DFT results

GGA-PBEsol predicts that intermetallic Co$_2$PdNi$_9$ (space group P4/mmm, No. 123) has a net magnetic moment μ of 0.83 μB/atom.